DFT-LDA run on Pt3LiPd (P2/m) (remark: doubtful: it includes the strain energy of another functional's geometry) finished: formation energy = -0.30 eV per atom
PET-MAD-S 1.6 (machine-learned potential) run on TaSnSe4, 2D sheet finished: formation energy = -0.64 eV per atom
DFT (PBEsol) run on PbZrO3 (P4mm) finished: formation energy = -2.56 eV per atom
SCAN run on KInSn (F-43m) finished: formation energy = -0.17 eV per atom
DFT (PBEsol) run on Be2Cd4SeTe5 (Pmm2) finished: formation energy = -0.35 eV per atom
WC run on InAlSe3 (R-3) finished: formation energy = -0.70 eV per atom
WC run on AuCu3In2 (P-6m2) (remark: doubtful: it includes the strain energy of another functional's geometry) finished: formation energy = 0.04 eV per atom
DFT (PBE) run on Cd4SSe2Te (P3m1) finished: formation energy = -0.57 eV per atom
rSCAN run on NbRu2Ir (Fm-3m) finished: formation energy = 0.14 eV per atom
PBE+D3(BJ) run on K5SeCl3 (P-62m) (remark: doubtful: it includes the strain energy of another functional's geometry) finished: formation energy = -1.52 eV per atom
DFT (PBE) run on B1 GaN finished: formation energy = 0.00 eV per atom; vs experiment: GaN (P63mc): formation enthalpy -37.7 kcal/mol (N2 equilibrium pressure)
PBE+D3(BJ) run on ordered MnSe0.25Te0.75 (P4mm) (remark: not the ground state) finished: formation energy = -0.12 eV per atom
PET-MAD-S 1.6 (machine-learned potential) run on Ti4C3Si (P63/mmc) finished: formation energy = -0.99 eV per atom
DFT-LDA run on Ta2Nb2TiWN6 (P-6) (remark: doubtful: it includes the strain energy of another functional's geometry) finished: formation energy = -1.43 eV per atom
DFT (PBEsol) run on Pd2Au3In2Sb3 (P2/m) finished: formation energy = -0.13 eV per atom
r2SCAN meta-GGA run on Al8C3Ge3 (C2/m) (remark: doubtful: it includes the strain energy of another functional's geometry) finished: formation energy = 0.11 eV per atom